DFT results

gaseous Bi(OMe), name: methoxobismuth by binary-encounter-Bethe (BEB) theory on Hartree-Fock orbitals with an ωB97M-V threshold (remark: not checked against measurements) => maximum total ionisation cross section by electron impact 9.13 Å², electron energy at the ionization cross section maximum 66 eV
gaseous VO(OH)3, name: trihydroxooxovanadium by binary-encounter-Bethe (BEB) theory on Hartree-Fock orbitals with an ωB97M-V threshold (remark: not checked against measurements; Hartree-Fock's electronic state may differ from DFT's) => maximum total ionisation cross section by electron impact 9.18 Å², electron energy at the ionization cross section maximum 102 eV
gaseous HfH2F2, name: difluorodihydridohafnium by binary-encounter-Bethe (BEB) theory on Hartree-Fock orbitals with an ωB97M-V threshold (remark: not checked against measurements; Hartree-Fock's electronic state may differ from DFT's) => maximum total ionisation cross section by electron impact 6.30 Å², electron energy at the ionization cross section maximum 92 eV
gaseous NiCpH, name: (cyclopentadienyl)hydridonickel by binary-encounter-Bethe (BEB) theory on Hartree-Fock orbitals with an ωB97M-V threshold (remark: not checked against measurements; its ionization threshold is unsure; Hartree-Fock's electronic state may differ from DFT's) => maximum total ionisation cross section by electron impact 13.4 Å², electron energy at the ionization cross section maximum 78 eV
gaseous GaHMe, name: hydrido(methyl)gallium by binary-encounter-Bethe (BEB) theory on Hartree-Fock orbitals with an ωB97M-V threshold (remark: not checked against measurements) => maximum total ionisation cross section by electron impact 6.90 Å², electron energy at the ionization cross section maximum 67 eV
gaseous Ni(CO)3(OH2), name: aquatricarbonylnickel by binary-encounter-Bethe (BEB) theory on Hartree-Fock orbitals with an ωB97M-V threshold (remark: not checked against measurements; its ionization threshold is unsure; Hartree-Fock's electronic state may differ from DFT's) => maximum total ionisation cross section by electron impact 13.2 Å², electron energy at the ionization cross section maximum 108 eV
gaseous GaMe2Br, name: bromodimethylgallium by binary-encounter-Bethe (BEB) theory on Hartree-Fock orbitals with an ωB97M-V threshold (remark: not checked against measurements) => maximum total ionisation cross section by electron impact 12.8 Å², electron energy at the ionization cross section maximum 70 eV
gaseous GeHBr, name: bromogermylene by binary-encounter-Bethe (BEB) theory on Hartree-Fock orbitals with an ωB97M-V threshold (remark: not checked against measurements) => maximum total ionisation cross section by electron impact 8.42 Å², electron energy at the ionization cross section maximum 56 eV
gaseous ZrF3(NH2), name: amidotrifluorozirconium by binary-encounter-Bethe (BEB) theory on Hartree-Fock orbitals with an ωB97M-V threshold (remark: not checked against measurements; Hartree-Fock's electronic state may differ from DFT's) => maximum total ionisation cross section by electron impact 8.49 Å², electron energy at the ionization cross section maximum 107 eV
gaseous Ru(allyl)Cl(CO)2, name: (allyl)dicarbonylchlororuthenium by binary-encounter-Bethe (BEB) theory on Hartree-Fock orbitals with an ωB97M-V threshold (remark: not checked against measurements; Hartree-Fock's electronic state may differ from DFT's) => maximum total ionisation cross section by electron impact 19.9 Å², electron energy at the ionization cross section maximum 82 eV
gaseous ZrF4(NMe3), name: tetrafluoro(trimethylamine)zirconium by binary-encounter-Bethe (BEB) theory on Hartree-Fock orbitals with an ωB97M-V threshold (remark: not checked against measurements; Hartree-Fock's electronic state may differ from DFT's) => maximum total ionisation cross section by electron impact 16.2 Å², electron energy at the ionization cross section maximum 100 eV
gaseous ZrCl(NMe2), name: chloro(dimethylamido)zirconium by binary-encounter-Bethe (BEB) theory on Hartree-Fock orbitals with an ωB97M-V threshold (remark: not checked against measurements; Hartree-Fock's electronic state may differ from DFT's; a ground state's spin is unsure) => maximum total ionisation cross section by electron impact 15.9 Å², electron energy at the ionization cross section maximum 70 eV
gaseous V(SiH3)3, name: tris(silyl)vanadium by binary-encounter-Bethe (BEB) theory on Hartree-Fock orbitals with an ωB97M-V threshold (remark: not checked against measurements; Hartree-Fock's electronic state may differ from DFT's) => maximum total ionisation cross section by electron impact 17.5 Å², electron energy at the ionization cross section maximum 61 eV
gaseous YCl3(NH3), name: amminetrichloroyttrium by binary-encounter-Bethe (BEB) theory on Hartree-Fock orbitals with an ωB97M-V threshold (remark: not checked against measurements; Hartree-Fock's electronic state may differ from DFT's) => maximum total ionisation cross section by electron impact 16.1 Å², electron energy at the ionization cross section maximum 71 eV
gaseous MoMe, name: methylmolybdenum by binary-encounter-Bethe (BEB) theory on Hartree-Fock orbitals with an ωB97M-V threshold (remark: not checked against measurements; Hartree-Fock's electronic state may differ from DFT's) => maximum total ionisation cross section by electron impact 9.44 Å², electron energy at the ionization cross section maximum 64 eV
gaseous MoHF2, name: difluorohydridomolybdenum by binary-encounter-Bethe (BEB) theory on Hartree-Fock orbitals with an ωB97M-V threshold (remark: not checked against measurements; Hartree-Fock's electronic state may differ from DFT's) => maximum total ionisation cross section by electron impact 6.53 Å², electron energy at the ionization cross section maximum 98 eV
gaseous Co(allyl)(CO)3, name: (allyl)tricarbonylcobalt by binary-encounter-Bethe (BEB) theory on Hartree-Fock orbitals with an ωB97M-V threshold (remark: not checked against measurements; its ionization threshold is unsure; Hartree-Fock's electronic state may differ from DFT's) => maximum total ionisation cross section by electron impact 17.3 Å², electron energy at the ionization cross section maximum 95 eV
gaseous SiF(NH2)3, name: triaminofluorosilane by binary-encounter-Bethe (BEB) theory on Hartree-Fock orbitals with an ωB97M-V threshold (remark: not checked against measurements) => maximum total ionisation cross section by electron impact 10.8 Å², electron energy at the ionization cross section maximum 86 eV
gaseous SnCl2(OH2), name: aquadichlorotin by binary-encounter-Bethe (BEB) theory on Hartree-Fock orbitals with an ωB97M-V threshold (remark: not checked against measurements) => maximum total ionisation cross section by electron impact 12.3 Å², electron energy at the ionization cross section maximum 68 eV
gaseous AsS2, name: arsenic disulfide by binary-encounter-Bethe (BEB) theory on Hartree-Fock orbitals with an ωB97M-V threshold (remark: not checked against measurements; its ionization threshold is unsure) => maximum total ionisation cross section by electron impact 10.7 Å², electron energy at the ionization cross section maximum 59 eV
gaseous IrCl3(NH2), name: amidotrichloroiridium by binary-encounter-Bethe (BEB) theory on Hartree-Fock orbitals with an ωB97M-V threshold (remark: not checked against measurements; Hartree-Fock's electronic state may differ from DFT's) => maximum total ionisation cross section by electron impact 16.2 Å², electron energy at the ionization cross section maximum 75 eV
gaseous TiCp(NH2), name: amido(cyclopentadienyl)titanium by binary-encounter-Bethe (BEB) theory on Hartree-Fock orbitals with an ωB97M-V threshold (remark: not checked against measurements; Hartree-Fock's electronic state may differ from DFT's) => maximum total ionisation cross section by electron impact 17.5 Å², electron energy at the ionization cross section maximum 74 eV
gaseous RuCp(SiH3)(CO)2, name: dicarbonyl(cyclopentadienyl)(silyl)ruthenium by binary-encounter-Bethe (BEB) theory on Hartree-Fock orbitals with an ωB97M-V threshold (remark: not checked against measurements; Hartree-Fock's electronic state may differ from DFT's) => maximum total ionisation cross section by electron impact 23.8 Å², electron energy at the ionization cross section maximum 80 eV
gaseous AsCl2(NHtBu), name: (tert-butylamino)dichloroarsine by binary-encounter-Bethe (BEB) theory on Hartree-Fock orbitals with an ωB97M-V threshold (remark: not checked against measurements) => maximum total ionisation cross section by electron impact 21.7 Å², electron energy at the ionization cross section maximum 74 eV